DFT results

1. gallium arsenide, Ga-site vacancy next to a H interstitial defect, ground-state structure at each charge state q: DD-r2SCAN (remark: the spin is unsure) (−/0) level relative to the valence band maximum 0.26 eV, pressure coefficient of the energy separation from the VBM up to the (0/-1) level -8 meV/GPa, shift per unit pressure of the (0/-1) trap depth measured from the conduction band edge, EC − ET 121 meV/GPa